We ran transition-state theory on ωB97M-V//r²SCAN+rVV10 on pinacolborane adsorbed on amorphous SiO2 with 4.1 OH/nm² (lateral cell area: 1.45 nm²) (remark: not checked against measurements; one patch of a glass that a learned potential made; the slab has a lower form) and found that its activation energy of non-dissociative desorption at 250 °C (Arrhenius) is 0.93 eV, its 150 °C rate constant for desorption as the intact molecule, as log10(k/s⁻¹) is 6.2, its 250 °C rate constant for desorption as the intact molecule, as log10(k/s⁻¹) is 8.4, its 350 °C rate constant for desorption as the intact molecule, as log10(k/s⁻¹) is 9.8 and its 450 °C rate constant for desorption as the intact molecule, as log10(k/s⁻¹) is 10.8.